## HCOOH* → CHOH* + O* on Mo(110) already carrying 8.9 × 10¹⁴ Cl adatoms/cm², slab cell with a surface area of 1.12 nm²
harmonic transition-state theory on RPBE//rev-vdW-DF2 results
remark: the layer rearranges into a higher form than its reference, and a lower one may exist; any barrier to entering the layer is left out
log10 of the reactive sticking probability at 300 °C, assuming no blocking by the layer: -20.2

## reaction Ru(cymene)(chd)* → Ru(cyclo[CH2CHCHCHCHCH])(cymene)* + H* on Ru(0001) precovered with 0.6 cymene per nm², 1.59 nm² cell, chd: 1,3-cyclohexadiene, cymene: p-cymene
harmonic transition-state theory on optB88-vdW//rev-vdW-DF2 results
remark: the same calculation in rev-vdW-DF2 missed its lab check on clean surfaces' barriers; any barrier to entering the layer is left out; may be too fast, as any rise to the separated fragments isn't counted
log10 of the reactive sticking probability at 300 °C, assuming no blocking by the layer: 0.0